First-principles data

Q: What does hybrid DFT (HSE06) give for PbBi2HfO6 [R3]?
A: The ΔH_f is -1.82 eV per atom.

Q: What does SevenNet-l3i5 (machine-learned potential) give for Sr3ZrTi2O9 [P-3m1]?
A: The ΔH_f is -3.16 eV per atom.

Task: estimate the SCAN result for HfMoS2Te2 [P-6m2] (remark: doubtful: it includes the strain energy of another functional's geometry).
Answer: ΔH_f -0.67 eV per atom

Task: estimate the PET-OMat-S (machine-learned potential) result for TiZnGa [P63/mmc].
Answer: ΔH_f -0.33 eV per atom

Q: What does SevenNet-l3i5 (machine-learned potential) give for K2NaYb3S6 [C2/m]?
A: The ΔH_f is -1.32 eV per atom.

Q: What does r2SCAN+D3(BJ) give for C16H4F6P2S2 [P-1]?
A: The ΔH_f is -0.35 eV per atom.

Q: What does DFT-LDA give for Ag2Cu3CoSn2 [Pm] (remark: doubtful: it includes the strain energy of another functional's geometry)?
A: The ΔH_f is 0.13 eV per atom.

Q: What does HSE06+D3(BJ) give for C18H12N2O2 [P-1]?
A: The ΔH_f is -0.12 eV per atom.

Task: estimate the DFT (r2SCAN) result for Ga5Al3N5As3 [Pm].
Answer: ΔH_f -0.08 eV per atom

Q: What does SOGGA give for VNiSi [P-62m] (remark: not the ground state)?
A: The ΔH_f is -0.66 eV per atom.

Task: estimate the AM05 result for KAuCdSe2 [P2/c] (remark: doubtful: it includes the strain energy of another functional's geometry).
Answer: ΔH_f -0.63 eV per atom

Task: estimate the PET-OMat-S (machine-learned potential) result for Sc3Ag3MnSe8 [R-3m].
Answer: ΔH_f -0.90 eV per atom